Computed values

Q: What does r²SCAN+rVV10 give for the etch step (*Ge)2(*SiH)GeH + NF2(g) → (*Ge)2(*SiH)Ge• + NHF2(g) (NF2• taking H) on hydrogen-passivated Si₀.₅Ge₀.₅(100)-2×1 surface with a single H bonded to every dimer atom (computational cell spanning 1.22 nm² in the surface plane) (remark: not checked against measurements; one random arrangement of the alloy)?
A: The ΔE_ads prior to reaction (< 0 when bound) is -0.15 eV, the reaction energy from separated reactants to separated products is -0.06 eV, the adsorbed product complex energy with respect to the isolated reactants is -0.34 eV and the energy required to desorb the volatile reaction product is 0.28 eV.

Q: What does RPBE//rev-vdW-DF2 give for the bond scission of adsorbed HCN that gives CH* and N* on ruthenium (0001) (remark: not checked against measurements)?
A: The reaction energy with each species adsorbed separately is -1.07 eV.

Task: estimate the rev-vdW-DF2 result for CH₂CC on Al/Ir-terminated IrAl(110) (remark: this method missed its lab check).
Answer: formation energy (reference species: CH₄(g), H₂(g)) 4.00 eV

Q: What does HSE06 hybrid DFT give for F_O in rutile titanium dioxide in P4₂/mnm, No. 136 (charge 0, spin 1/2, about Cs symmetry, nucleus: Ti with 6 O at 1.92 to 2.00 Å, 3.5 Å from the atom with the most spin) (remark: hardly checked against measurements for such a metal; the orbital term is left out, and may be large)?
A: The axial component of the ⁴⁷Ti hyperfine tensor, (A∥ − a_iso)/2 is -0.52 MHz.

Q: What does harmonic transition-state theory on rev-vdW-DF2 give for the reaction MoO(C2H5)F3* + H* → MoOF3* + C2H6* on Mo(110) (remark: this method missed its lab check on barriers)?
A: The log10 of the site-normalized forward rate constant in s⁻¹ at unit coverages, 200 °C is 1.7, the log10 of the site-normalized forward rate constant in s⁻¹ at unit coverages, 300 °C is 3.8, the log10 of the site-normalized forward rate constant in s⁻¹ at unit coverages, 400 °C is 5.3 and the log10 of the reverse rate constant in s⁻¹ at 300 °C, per site at unit coverages is 3.3.

Q: What does ωB97X-D3(BJ) give for the gas-phase formation of MoO₂(C₂H₅)Cl and Al(C₂H₅)₂Cl from MoO₂Cl₂ and Al(C₂H₅)₃ via ligand exchange?
A: The first reactant's reacting Mo–Cl bond length is 2.24 Å, the Mayer bond order (MBO) of the reactive Mo–Cl bond in the first reactant is 1.00, the Hirshfeld charge q_Mo in reactant 1 is 0.89 e, the second reactant's reacting Al–C bond length is 1.96 Å, the Mayer bond index for the Al-C bond that reacts in the second reactant is 1.03 and the Al Hirshfeld charge (reactant 2) is 0.57 e.

Q: What does transition-state theory on RPBE//r²SCAN+rVV10 give for the reaction O-HfCl3* + H2O → O-HfCl2(OH)* + HCl (co-reactant's ligand exchange; following O-H* + HfCl4 → O-HfCl3* + HCl; the grafted Hf is bonded to one O and two OH of the surface) on (0001)-oriented α-Al₂O₃ with a hydroxylated surface, 15.3 bridge-bonded OH per nm² (cell cross-section 1.37 nm² parallel to the surface) (remark: r2SCAN+rVV10 missed its lab check on barriers; the products lie above the transition state)?
A: The base-10 logarithm of the per-site rate (s⁻¹, per free site) of barrier crossing from the gas at 1 Torr and 100 °C is 0.0, the base-10 logarithm of the per-site rate (s⁻¹, per free site) of barrier crossing from the gas at 1 Torr and 200 °C is 0.7, the base-10 logarithm of the per-site rate (s⁻¹, per free site) of barrier crossing from the gas at 1 Torr and 300 °C is 1.1, the base-10 logarithm of the per-site rate (s⁻¹, per free site) of barrier crossing from the gas at 1 Torr and 400 °C is 1.5, the log10(k/s⁻¹) from the adsorbed state at 100 °C is 6.8 and the log10(k/s⁻¹) from the adsorbed state at 200 °C is 8.2.

Task: estimate the rev-vdW-DF2 result for AlHCp adsorbed on Al-terminated Al3Ti(110).
Answer: d_min(Al–Ti), adsorbate Al to surface Ti 2.57 Å, minimum Al-Al bond length between adsorbate and surface 2.62 Å, d_min(H–Al), adsorbate H to surface Al 1.79 Å, longest intra-adsorbate C-C bond length 1.45 Å, length of the longest Al-C bond within the adsorbed species 2.46 Å and intra-adsorbate Al–H bond length 1.79 Å

Task: estimate the DFT-LDA result for rock-salt Ga₀.₇₅Sc₀.₂₅N doped with 8.33 at.% B (cation basis) (stress-free, Ga₃₂Sc₁₂B₄N₄₈ SQS supercell, one configuration) (remark: the same calculation in r2SCAN+rVV10 missed its lab check).
Answer: energy above the wurtzite phase 404.9 meV per formula unit

Q: What does r²SCAN+rVV10//rev-vdW-DF2 give for the reaction NiCl2* + Si* → NiCl* + SiCl* on Ni/Si-terminated NiSi(111) (remark: this method puts whole depositions too far uphill)?
A: The reaction energy with each species adsorbed separately is -0.35 eV.

Q: What does ωB97M-V//r²SCAN+rVV10 give for the HCl + bare rutile SnO₂(110) system (coverage 0.78 per nm², reacted: split into Cl (on Sn) and H (on O), 1 Cl-H bond opened) (remark: not checked against measurements; depends on the slab's thickness)?
A: The reactive adsorption energy from the gas (negative if exothermic) is -2.54 eV.

Task: estimate the PBEsol (partly with r²SCAN force constants) + T-matrix and Boltzmann transport result for Pd_C in diamond (carbon) (q = -1, 3 unpaired spins, without phonon-carrier scattering) (remark: the same calculation in r2SCAN missed its lab check on dopants that give free carriers; leaves out scattering by the defect's spin or reorientation; from a small supercell, whose images affect the defect strongly).
Answer: defect concentration for a 10% reduction in lattice thermal conductivity at 300 K 1.4e+18 cm⁻³ and defect concentration for a 50% reduction in lattice thermal conductivity at 300 K 2.1e+19 cm⁻³